DFT results

Within r2SCAN+SOC, Ni5Ge (Cmmm) is found to have a MAE/V of 0.57 MJ/m³, a magnetic anisotropy energy (MAE) of 0.046 meV per magnetic atom, an anisotropy field of 3.7 T, a hardness parameter κ of 2.19 and an upper bound on (BH)_max of 30 kJ/m³.
Ca6Zn2Ga (Immm) was studied in r²SCAN, where its average Ca Bader charge equals 1.17 e, its average Zn Bader charge equals -2.14 e and its average Ga Bader charge equals -2.68 e.
Within r2SCAN with HSE06 band edges, Cl on O's site in Ti2SnO6 (P-31m) (in the growth that favours it most) (remark: further charges may be stable) is found to have an E_f(q = +1, EF = E_VBM) of -0.76 eV.
Mo5Cr (Cmmm) was studied in r2SCAN+SOC, where its MAE/V equals 0.031 MJ/m³ and its magnetic anisotropy energy (MAE) equals 0.017 meV per magnetic atom.